1. cleavage of the MoCl5–SH bond in gas-phase MoCl5(SH): r2SCAN-D4//ωB97X-D3(BJ) (remark: not checked against measurements) bond dissociation energy at 0 K 0.96 eV
2. amorphous Al2O3 with 7.2 OH/nm², reaction O-[C4H12NSi]* + WCl5 → O-WCl4* + [C4H12NSi]Cl at a full inhibitor layer of bis(dimethylamino)dimethylsilane (bound by SiMe2(NMe2)2 + H* → SiC4H12N* + C2H7N; 1.8 per nm²), less one molecule per cell,, 1.11 nm² supercell: r2SCAN+rVV10 (remark: not checked against measurements; an unconfirmed saddle; one patch of a glass that a learned potential made; other bonds change too; the slab has a lower form) transition-state energy (relative to the separated reactants) -0.96 eV, activation barrier (from the adsorbed state) 0.99 eV
3. 2H-WSe2 (P6_3/mmc, No. 194), scandium at the tungsten position (Sc_W): DD-RSH-CAM (remark: this method missed its lab check on levels) zero phonon line (electron capture at charge 0) 1.09 eV, relaxation energy (electron capture at charge 0) 0.02 eV, emission peak if radiative (electron capture at charge 0) 1.07 eV, emission width at 300 K (electron capture at charge 0) 0.08 eV
4. TlBi2 (P6/mmm, No. 191), r2SCAN-optimized geometry: PBEsol + Boltzmann transport with a constant mean free path (remark: the same calculation in r2SCAN missed its lab check; without dispersion, so weakly bound layers or chains may lie too far apart; the lattice has imaginary phonons at 295 K in one or more functionals) apparent carrier density from the size of the mean Hall coefficient at 295 K 4.07 ×10²² cm⁻³, Hall mobility at 295 K per nm of mean free path 1.46 cm²/(V s)